We ran r2SCAN on the (010) surface of Si₃B₁₀C in Cm and found that its γ_surf is 3.38 J m⁻².